First-principles data

We ran AM05 on intermetallic Zr₃HfAl₈ (P3m1) (remark: doubtful: it includes the strain energy of another functional's geometry) and found that its E_form is -0.53 eV/atom.

When scandium iridium copper boride (ScIr₂CuB₂) (Cmmm) is calculated with optB86b-vdW (remark: doubtful: it includes the strain energy of another functional's geometry), the E_form is -0.41 eV/atom.